DFT results

r2SCAN meta-GGA gives MnRhPt6 (Fm-3m) a volume per atom of 14.9 A^3/atom. r2SCAN meta-GGA gives the calcium nickel zinc phosphide Ca2Ni3ZnP4 (P-4m2, no. 115) a volume per atom of 15.0 A^3/atom. r2SCAN meta-GGA gives K2MnRh2S6 (C2/m) a volume per atom of 21.4 A^3/atom. r2SCAN meta-GGA predicts that Sr2Mg3Zn4 (Cmce) has a volume per atom of 23.6 A^3/atom. r2SCAN+rVV10 gives K2BaSiTe4 (I-42m) a volume per atom of 35.8 A^3/atom. r2SCAN meta-GGA predicts that Pr2(CN2)NBr (Cmmm) has a volume per atom of 18.3 A^3/atom. r2SCAN meta-GGA gives the Rh-Ir-Al compound RhIrAl2 (P4/mmm, no. 123) a volume per atom of 13.3 A^3/atom. r2SCAN meta-GGA predicts that Ca3Ge3Si (C2/m, no. 12) has a volume per atom of 23.0 A^3/atom.